Calculated properties

1. MnRh4 (#87): r²SCAN modulus of rigidity 124 GPa, Young's modulus 315 GPa
2. Sc4Co3Cu (#123): r²SCAN+rVV10 modulus of rigidity 57 GPa, Young's modulus 145 GPa
3. Hf3Se5 (#157): r²SCAN+rVV10 modulus of rigidity 17 GPa, Young's modulus 44 GPa
4. Cu3SnP7 (P21/m): r²SCAN modulus of rigidity 53 GPa, Young's modulus 123 GPa
5. Th2Cu (I4/mcm): r²SCAN modulus of rigidity 31 GPa, Young's modulus 81 GPa
6. Ni15Ti4O24 (P-3m1): r²SCAN+U modulus of rigidity 81 GPa, Young's modulus 213 GPa
7. CaTiGeO5 (#15): r²SCAN modulus of rigidity 37 GPa, Young's modulus 101 GPa
8. Rb2NaZn2H5C4O14 (#14): r²SCAN modulus of rigidity 19 GPa, Young's modulus 51 GPa
9. Y4Mo4O11 (#55): r²SCAN modulus of rigidity 76 GPa, Young's modulus 200 GPa
10. ThCu4Au (#216): PBEsol modulus of rigidity 47 GPa, Young's modulus 128 GPa
11. MgNiGeO4 (Pnma): r²SCAN+U modulus of rigidity 71 GPa, Young's modulus 180 GPa
12. BaHf(PO4)2 (C2/m): r²SCAN modulus of rigidity 38 GPa, Young's modulus 95 GPa
13. anatase TiO2 (I41/amd): r²SCAN+U modulus of rigidity 63 GPa, Young's modulus 170 GPa [experimental value: TiO2 (phase not stated): shear modulus = 111 GPa; TiO2 (tetragonal): Young's modulus = 283 GPa]
14. MgMnTi2O6 (#146): r²SCAN+U modulus of rigidity 83 GPa, Young's modulus 215 GPa
15. Ba2ZrO4 (#55): r²SCAN modulus of rigidity 44 GPa, Young's modulus 116 GPa
16. ZrAs4O12 (#60): r²SCAN modulus of rigidity 14 GPa, Young's modulus 30 GPa
17. NaLaAgSi3 (#69): r²SCAN modulus of rigidity 40 GPa, Young's modulus 100 GPa
18. Y3Ir3Al (#63): r²SCAN modulus of rigidity 36 GPa, Young's modulus 100 GPa
19. La2MgRuO6 (P21/c): r²SCAN modulus of rigidity 60 GPa, Young's modulus 161 GPa
20. antiperovskite La3AlC: r²SCAN+rVV10 modulus of rigidity 37 GPa, Young's modulus 93 GPa
21. NiZnBi (#216): r²SCAN modulus of rigidity 34 GPa, Young's modulus 91 GPa
22. CoW7(P2O7)8 (#2): r²SCAN+U modulus of rigidity 45 GPa, Young's modulus 108 GPa
23. Ca12Fe4Al4Zr7GeSi4O48 (#1): r²SCAN+U modulus of rigidity 72 GPa, Young's modulus 183 GPa
24. Sc2MgN (#194): r²SCAN modulus of rigidity 39 GPa, Young's modulus 101 GPa
25. Zr4BN2 (#63): r²SCAN modulus of rigidity 118 GPa, Young's modulus 296 GPa
26. Y5Ge2Sb2 (#64): r²SCAN modulus of rigidity 38 GPa, Young's modulus 96 GPa
27. CrO(PO4) (#85): r²SCAN+U+rVV10 modulus of rigidity 47 GPa, Young's modulus 110 GPa
28. LaInTeO6 (P-31c): r²SCAN modulus of rigidity 54 GPa, Young's modulus 142 GPa
29. Na2ZnSnO4 (#10): r²SCAN+rVV10 modulus of rigidity 66 GPa, Young's modulus 166 GPa
30. RuSi2 (C2/m): r²SCAN modulus of rigidity 129 GPa, Young's modulus 317 GPa
31. Zr3TiMn8 (#156): r²SCAN modulus of rigidity 81 GPa, Young's modulus 184 GPa
32. Ba2Rh3 (#64): r²SCAN modulus of rigidity 20 GPa, Young's modulus 54 GPa